Simulation summary

compound; symmetry; system; functional; volume [A^3/atom]
CaNiSb; P-6m2; no spin; DFT-r2SCAN; 23